Simulation summary

Sc3Zr2TiCo6 [Cmmm] | r2SCAN (remark: doubtful) | mean nearest-neighbour (NN) distance of zirconium for a coordination number of 8 2.692 Å